{"formula": "cubic double perovskite barium yttrium ruthenate", "xc": "r²SCAN", "theoretical density [g cm⁻³]": 6.39, "E_coh per atom [eV/atom]": 5.91}
{"formula": "tetragonal Al₂ReN₄", "sg": "I-4", "xc": "r²SCAN", "heat of formation [eV/atom]": -0.62}